At the ωB97M-V//ωB97X-D3(BJ) level, the gas-phase dissociative electron attachment e⁻ + SiMe(CF3) → Si(CF3) + CH3⁻ (remark: not checked against measurements) shows a thermodynamic threshold (T = 0 K) of 3.31 eV.
At the PBEsol level, (Mg, Ti)-codoped w-AlN with Mg on 8.33% and Ti on 8.33% of cation sites ((0001) film, +3% epitaxial strain, one Al₄₀Mg₄Ti₄N₄₈ SQS supercell) (remark: not checked against measurements) shows a longitudinal wave velocity along the c axis at constant electric displacement of 9.05 km s⁻¹.
At the ωB97M-V//ωB97X-D3(BJ) level, gaseous CH3CH2CH2CHNH2 (remark: not checked against measurements) shows an ionization energy (adiabatic) of 5.44 eV.
At the HISS + transition-state theory with a kT/h prefactor level, an O vacancy near the interface of amorphous Al2O3 on amorphous In3GaZn2O8 (1.3 Å into the amorphous Al2O3 from interface 1, total charge +1, reaction: H in the O vacancy → the vacancy + H on a nearby anion) (remark: one path at one site in one model; an end point may not be fully relaxed; not checked against measurements) shows a log10 k_−1 (k_−1 in s⁻¹, reverse step, ZPE-corrected) at 125 °C of 0.3 and a log10 k_−1 (k_−1 in s⁻¹, reverse step, ZPE-corrected) at 400 °C of 5.7.
According to B3LYP-D4/C-PCM, the Ge-Ge oxidation step for SiGe in aqueous H₂O₂ (cluster model: GeH(GeH₃)(SiH₃)-GeH₃) (3 extra explicit waters, c(etchant) = 1 mol/L, oxidation in one step) (remark: this method missed its lab check; B3LYP-D4 and ωB97M-V disagree, so the saddle may be misplaced; ωB97M-V's barriers for Ge and SiGe are far above those from measured etch rates) has a free energy difference at 25 °C between the two points that fix the ωB97M-V barrier (upper minus lower) of 147.2 kJ mol⁻¹.
According to PBEsol (partly with r2SCAN force constants) + T-matrix and Boltzmann transport, the H_O defect in bixbyite In₂O₃ in Ia3̄ (N_defect = 1e20 cm^-3, charge state +1, free-carrier scattering omitted) (remark: the same calculation in r2SCAN missed its lab check on dopants that give free carriers; the defect's scattering is probably a little low; rough, as an atom is too loosely held to be harmonic) has a mean defect scattering rate of 0.5 THz phonons of 0.11 ns⁻¹, a mean defect scattering rate of 1 THz phonons of 2.2 ns⁻¹, a mean defect scattering rate of 1.5 THz phonons of 20 ns⁻¹, a mean defect scattering rate of 2 THz phonons of 81 ns⁻¹, a mean defect scattering rate of 3 THz phonons of 50 ns⁻¹ and a mean defect scattering rate of 4 THz phonons of 47 ns⁻¹.
According to r2SCAN, Mo-terminated A15 Mo3Al(100) with a flat, clean surface (primitive surface cell) (remark: not checked against measurements) has a R_inter (fraction of electrons reflected into another band) of 0.19.
At the r2SCAN-D4//ωB97X-D3(BJ) level, dissociative electron capture by gaseous GeF₂I₂ to give GeFI₂ + F⁻ (remark: not checked against measurements) shows a thermodynamic threshold (T = 0 K) of 1.56 eV.